Simulation summary

CaRu₂Ga₃ (110) (Cmcm) (film thickness 12.1 Å) was studied in HSE06 hybrid DFT (remark: doubtful: it includes the strain energy of another functional's geometry), where its surface energy per unit area equals 1.43 J/m^2.